Calculated properties

1. Li4Co7O16 in P21, No. 4: r2SCAN+rVV10 V/N 9.4 A^3/atom